Simulation summary

rev-vdW-DF2 gives the dissociation of adsorbed CH3C(C)CC(CH2)CH2 into adsorbed CH3C(C)CC(CH)CH2 and H on Ru(10-15) (remark: not checked against measurements) an energy change of the surface reaction, each species adsorbed on its own of -0.08 eV. r²SCAN+rVV10//rev-vdW-DF2 predicts that the dissociation of adsorbed MoOBr into adsorbed MoBr and O on Mo(111) (remark: this method puts whole depositions too far uphill) has an energy change of the surface reaction, each species adsorbed on its own of 0.12 eV.